DFT results

NbMoN2 (Pmm2) was studied in optB88-vdW, where its density of states N(E) averaged over approximately E$_F$ ± 0.2 eV equals 0.428 states/eV per atom.
zinc-blende ZnSe (F-43m) was studied in GW (G0W0 from PBE), where its calculated smallest valence-to-conduction band gap at the same k-point equals 2.387 eV. When it is measured, the band gap is 2.7 eV (zincblende, 298 K).
Te$_2$MoO$_9$ (Cmmm) was studied in DFT-PBE, where its E$_{form}$ equals -1.13 eV atom⁻¹.
Within PET-OMat-S (machine-learned potential), Hf$_2$Zr$_3$CN$_4$ (I4mm) is found to have a lowest Γ-point phonon frequency excluding acoustic modes (imaginary reported as negative) of 98.09 cm-1.
Within MACE-MPA-0 (machine-learned potential), V2S2SeTe (P3m1) (remark: doubtful: it includes the strain energy of another functional's geometry) is found to have an E$_{form}$ of -0.66 eV atom⁻¹.
Within optB88-vdW, Hf2CSi (R-3m) (at 4 GPa) is found to have a calculated E$_{gap}$ of 0.00 eV.
HfTi3O8 (C222) was studied in DFT-r2SCAN, where its electron band mass equals 0.73 m_e.
tetragonal zircon BiVO$_4$ was studied in DFT-PBE, where its ΔE (vs. I41/a phase) equals -22.33 meV atom⁻¹.